formula  case  functional  remark  result
bare amorphous InGaZnO4 plus 0.9 HBr/nm²  recoil ejection of Br from the surface, primary knock-on atom Br in the topmost position, 2 Br–Zn bonds to the slab, directed along the normal toward vacuum, 1.16 nm² cell, 0 K  DFT-r2SCAN  a learned potential made the glass; on a coarse k-mesh that may miss the band edges  computed slab band gap before the recoil 1.78 eV
interstitial O near the Si2N2O/Si(001) interface  amorphous Si2N2O layer, 4.4 Å away from interface 1, bonded to 2 silicon atom(s) when the charge is 0 and 3 when it is -2  DFT-HSE06  one site in one model; a metastable level; not converged with the cell's size; this method missed its lab check  defect level (-1/-2) above E_V of silicon 0.35 eV; CTL (-1/-2) depth below the Si CBM 0.78 eV; thermodynamic charge-state transition energy (-1/-2) measured from the valence band top of amorphous Si2N2O 2.00 eV; separation between the amorphous Si2N2O conduction-band edge and the -1/-2 trap level, E_C − E_t 3.01 eV
amorphous In-Ga-Zn oxide (In:Ga:Zn = 2:1:2)  O atom (neighbours Ga at 1.90 Å (which has 4 O), Zn at 2.02 Å (4 O), In at 2.13 Å (5 O), In at 2.32 Å (5 O); 1.67 Å from the defect) at an O vacancy (charge +2; the missing O was bonded to 2 In, 1 Ga and 1 Zn; nearest metals Ga at 1.6 Å, Zn at 2.1 Å, In at 2.6 Å, In at 2.8 Å and Zn at 3.4 Å), 1 eV broadening, energy scale calibrated to ZnO's measured peak  LAK with a full core hole on r2SCAN geometries  such values missed their lab check; a learned potential made the glass  onset energy of the oxygen K-edge NEXAFS spectrum at the 0.25 Mb level 531.97 eV; E_centroid (O K-edge XAS, 528–548 eV) 538.71 eV; O K-edge XANES peak energy (peak 1 of 4) 534.1 eV; absorption peak position E_peak at the O K edge (peak 2 of 4) 538.9 eV; O K-edge absorption peak energy (3rd of 4 peaks) 544.1 eV; O K-edge NEXAFS peak position (4th of 4) 546.6 eV
monoclinic hafnium oxide  nearest-neighbor Zr_Hf–Si_Hf pair, charge +1, spin 1/2, about C1 symmetry, nucleus: Zr with 7 O at 2.01 to 2.52 Å, part of the defect, 4.1 Å from the atom with the most spin  r2SCAN on HSE06 geometries  the isotropic part is numerically unsure by about 3 MHz; the isotropic part lacks core polarization; in a test radical the isotropic part was over 25% off the all-electron value  ⁹¹Zr Fermi contact term A_iso 0.40 MHz
an extra Zn atom in amorphous Ti35Al15N50  relaxed from the largest voids, mean over sites  DFT-r2SCAN  not checked against measurements; a learned potential made the glass  solution energy referenced to bulk Zn 1.40 eV
gallium zinc oxide (amorphous, 1 Ga per 1 Zn)  O atom (bonded to 2 Ga and 2 Zn; to 2 Ga and 1 Zn without the defect; 2.78 Å from the defect) at interstitial H (charge -1; as H on metal; nearest metals Zn at 1.7 Å, Zn at 1.8 Å, Ga at 3.0 Å, Ga at 3.1 Å and Ga at 3.1 Å)  HSE06 on r2SCAN geometries  such values missed their lab check; a learned potential made the glass; usually not the lowest form at this charge  oxygen-17 quadrupolar coupling C_Q 4.40 MHz
dried amorphous SiO2, with strained, exposed Si and 1.4 free OH per nm²  C atom (bonded to H, 2 C and Co; one of 5 alike) of intact adsorbed CoCp(CO)2, coverage 0.69 per nm²  PBEsol ΔSCF on r2SCAN+rVV10 geometries  not checked against measurements; one small patch, and a learned potential made the glass; the surface is metastable, as it has a lower form; at best metastable, as a reacted form is lower  core-level C 1s binding-energy shift (relative to C bonded to H, 2 C and Co in gaseous CoCp(CO)2) 0.76 eV
cubic strontium titanate  Pt_i  DD-RSH-CAM  -  d_min(Pt–O), q = +4 1.90 Å; d_min(Pt–O), q = +3 1.90 Å; d_min(Pt–O), q = +2 2.01 Å; d_min(Pt–O), q = +1 2.08 Å
C vacancy near the interface of a SiO2 layer on 4H-SiC(1-100)  1-O, 3-Si bonded site in 4H-SiC, 0.2 Å from interface 1  DFT-r2SCAN  one site in one model; the defect moves or rebonds away from this site; its rebonding leaves an atom further out short of a bond; the same calculation in HSE06 missed its lab check  effective electron correlation energy, U_eff, of the defect in charge state +1 1.99 eV; effective electron correlation energy, U_eff, of the defect in charge state 0 2.18 eV
sphalerite-structure AlN:(Ga,La) with 8.33 at.% Ga and 8.33 at.% La relative to all cations  zero stress, one Al40Ga4La4N48 special quasirandom structure (SQS)  DFT-PBEsol  not checked against measurements  energy difference from the wurtzite phase, E − E_wurtzite 42.9 meV per formula unit
amorphous In-Ga-Zn oxide (In:Ga:Zn = 3:1:1)  O atom (bonded to 1 In, 1 Ga and 2 Zn; 3.56 Å from the defect) at interstitial H (charge -1; as H on metal; nearest metals Zn at 1.6 Å, In at 2.3 Å, In at 2.6 Å, Zn at 3.7 Å and Ga at 3.7 Å)  LAK on r2SCAN geometries  such values missed their lab check; a learned potential made the glass; usually not the lowest form at this charge; includes a lasting rearrangement of the glass  oxygen-17 quadrupolar coupling C_Q -2.78 MHz
amorphous HfO2 on amorphous Al2O3  O atom (bonded to 3 Al at 1.75 to 1.95 Å; 2.4 Å from the defect's centre; 4.5 Å into the amorphous Al2O3 from the other interface) at interstitial H (charge -1; 4.7 Å into the amorphous Al2O3 from the interface) in a stack  PBEsol ΔSCF on HSE06 geometries  atoms' shifts narrowly missed their lab check; one small model of the interface  O 1s core-electron binding energy shift (ΔCEBE), zeroed at the interior average of the amorphous Al2O3 film without the defect -0.68 eV; initial-state contribution to the O 1s core-level shift relative to the mean line position inside defect-free amorphous Al2O3 -0.72 eV; O 1s CLS, screening part (ref. mean line inside defect-free a-Al2O3) 0.04 eV